Computed values

[RPBE//rev-vdW-DF2] SiClI adsorbed on tetragonal MoSi2(110) with mixed Mo/Si termination (remark: the same calculation in rev-vdW-DF2 missed its lab check; some starts fell apart, so it may be short-lived): E_form using HCl, SiH4, HI and H2 gases as references = -1.93 eV
[r2SCAN+rVV10//rev-vdW-DF2] SiH2OCH(CH3)2* on Si-terminated TiSi2(021) (C49 phase, cell with a < c < b) (remark: the same calculation in rev-vdW-DF2 missed its lab check): E_form using CH4, H2O, SiH4 and H2 gases as references = 0.43 eV
[optB88-vdW//rev-vdW-DF2] Rh(CH3C(O)CHC(CH2)O)(acac) adsorbed on Rh(111) precovered with 2.5 I per nm², 1.57 nm² cell, acac: acetylacetonate (remark: the same calculation in rev-vdW-DF2 missed its lab check on clean surfaces): formation energy referenced to solid Rh and gas-phase CH4, H2O and H2 = 8.75 eV, weakening of adsorption relative to the clean surface (positive if weaker) = 0.17 eV
[HISS] an interstitial N2 molecule in amorphous In-Ga-Zn oxide (In:Ga:Zn = 2:2:1), at a site beside a void where it rests at charge 0 as an N2 molecule, with N bonded to no metal, and N bonded to no metal, Fermi level at the conduction band minimum, against N2 gas (remark: a learned potential made the glass; not checked against measurements; without dispersion; one site in one model): defect formation energy, q = 0 = 0.10 eV
[RPBE//rev-vdW-DF2] NH adsorbed on Pt(111) (remark: the same calculation in rev-vdW-DF2 missed its lab check): formation energy (reference species: NH3(g), H2(g)) = 0.77 eV
[HISS] N2 interstitial in amorphous In-Ga oxide with a cation ratio of In:Ga = 2:1, adjacent to a void, where the charge 0 state is an N2 molecule with no metal bound to either N, Fermi energy at the conduction band edge, relative to gaseous N2 (remark: a learned potential made the glass; not checked against measurements; without dispersion; one site in one model): defect formation energy, q = 0 = 2.27 eV
[optB88-vdW//rev-vdW-DF2] CH3NC on Ni-terminated δ-Ni2Si(100), axes b < a < c (remark: the same calculation in rev-vdW-DF2 missed its lab check): formation energy relative to CH4(g), NH3(g) and H2(g) = 2.40 eV
[optB88-vdW//rev-vdW-DF2] Ta(HCl)(NH2) adsorbed on N-terminated ε-TaN(10-11) (remark: the same calculation in rev-vdW-DF2 missed its lab check; some starts fell apart, so it may be short-lived): formation energy referenced to solid Ta and gas-phase HCl, NH3 and H2 = -1.24 eV